{"compound": "strontium ruthenium aluminum oxide Sr2RuAlO6", "space_group": "Fm-3m, #225", "method": "DFT-r2SCAN", "remark": "not the ground state", "calculated widest gap in the density of states around E_F [eV]": 0.538, "calculated highest occupied to lowest unoccupied eigenvalue gap [eV]": 0.538}
{"compound": "KCsCl2F2", "space_group": "I4mm, #107", "method": "r2SCAN+D3(BJ)-ATM", "calculated widest gap in the density of states around E_F [eV]": 3.195, "calculated highest occupied to lowest unoccupied eigenvalue gap [eV]": 3.195}
{"compound": "Nb2Cs5S4Br9", "space_group": "Immm, #71", "method": "DFT-HSE06", "calculated widest gap in the density of states around E_F [eV]": 2.806, "calculated highest occupied to lowest unoccupied eigenvalue gap [eV]": 2.806}
{"compound": "In3GaAl3P7", "space_group": "Imm2", "method": "GAM", "calculated widest gap in the density of states around E_F [eV]": 1.828, "calculated highest occupied to lowest unoccupied eigenvalue gap [eV]": 1.828}
{"compound": "Au4Ca2SO7", "space_group": "C2, #5", "system": "distant dopant pair", "method": "r2SCAN+rVV10", "calculated widest gap in the density of states around E_F [eV]": 1.519, "calculated highest occupied to lowest unoccupied eigenvalue gap [eV]": 1.519}
{"compound": "strontium oxyorthosilicate (Sr3SiO5)", "space_group": "P4/ncc, #130", "method": "DFT-HSE06", "calculated widest gap in the density of states around E_F [eV]": 5.555, "calculated highest occupied to lowest unoccupied eigenvalue gap [eV]": 5.555}
{"compound": "NbCs2SBr5", "space_group": "I4mm, #107", "system": "neutral Br-on-S antisite defect, 36 atoms/cell", "method": "SCAN0", "remark": "doubtful", "calculated widest gap in the density of states around E_F [eV]": 2.537}
{"compound": "double perovskite UMgBa2O6", "system": "K incorporated on the Ba sublattice, sublattice concentration 1/8", "method": "DFT-HSE06", "calculated widest gap in the density of states around E_F [eV]": 3.881, "calculated highest occupied to lowest unoccupied eigenvalue gap [eV]": 0.000}
{"compound": "ilmenite-type zinc metatitanate", "system": "Cd incorporated on the Zn sublattice, sublattice concentration 1/8", "method": "DFT-HSE06", "calculated widest gap in the density of states around E_F [eV]": 4.835, "calculated highest occupied to lowest unoccupied eigenvalue gap [eV]": 4.835, "experiment": "undoped ZnTiO3 (R-3): band gap = 3.1 eV"}
{"compound": "Ge11Si", "space_group": "Pm, #6", "method": "DFT-HSE06", "calculated widest gap in the density of states around E_F [eV]": 0.793, "calculated highest occupied to lowest unoccupied eigenvalue gap [eV]": 0.793}
{"compound": "CaSrNI", "space_group": "R3m, #160", "system": "neutral Sr-on-Ca antisite defect, 28 atoms/cell", "method": "DFT-HSE06", "calculated widest gap in the density of states around E_F [eV]": 3.080, "calculated highest occupied to lowest unoccupied eigenvalue gap [eV]": 3.080}
{"compound": "zirconium rhodium arsenide ZrRhAs", "space_group": "F-43m, #216", "system": "neutral As-on-Rh antisite defect, 24 atoms/cell", "method": "r2SCAN-L", "calculated widest gap in the density of states around E_F [eV]": 0.450, "calculated highest occupied to lowest unoccupied eigenvalue gap [eV]": 0.450}